Simulation summary

Compound & Symmetry & Method & Result \\
\hline
NdZnIn & #194 & r²SCAN & imaginary dielectric function ε_2 (interband only) at 0.5 eV 89; imaginary dielectric function ε_2 (interband only) at 0.75 eV 22; imaginary dielectric function ε_2 (interband only) at 1 eV 20; imaginary dielectric function ε_2 (interband only) at 1.25 eV 26; imaginary dielectric function ε_2 (interband only) at 1.5 eV 19; imaginary dielectric function ε_2 (interband only) at 2 eV 12 \\
Ni4Pd5 & #139 & r²SCAN & imaginary dielectric function ε_2 (interband only) at 3 eV 10; imaginary dielectric function ε_2 (interband only) at 5 eV 5.1 \\
Nb5AlP2 & #140 & r²SCAN & imaginary dielectric function ε_2 (interband only) at 3 eV 15; imaginary dielectric function ε_2 (interband only) at 5 eV 11 \\
SrYIn2 & P4/mmm & r²SCAN & imaginary dielectric function ε_2 (interband only) at 3 eV 8.4; imaginary dielectric function ε_2 (interband only) at 5 eV 5.3 \\
GaTaSe2 & #187 & r²SCAN & imaginary dielectric function ε_2 (interband only) at 3 eV 8.8; imaginary dielectric function ε_2 (interband only) at 5 eV 10 \\
SrNi2RhGa4 & #166 & r²SCAN & imaginary dielectric function ε_2 (interband only) at 3 eV 7.6; imaginary dielectric function ε_2 (interband only) at 5 eV 8.7 \\
YPdAs & #194 & r²SCAN & imaginary dielectric function ε_2 (interband only) at 0.5 eV 18; imaginary dielectric function ε_2 (interband only) at 0.75 eV 4.0; imaginary dielectric function ε_2 (interband only) at 1 eV 2.5; imaginary dielectric function ε_2 (interband only) at 1.25 eV 20; imaginary dielectric function ε_2 (interband only) at 1.5 eV 24; imaginary dielectric function ε_2 (interband only) at 2 eV 19 \\
Sc3MgRu4 & #166 & r²SCAN & imaginary dielectric function ε_2 (interband only) at 3 eV 12; imaginary dielectric function ε_2 (interband only) at 5 eV 12 \\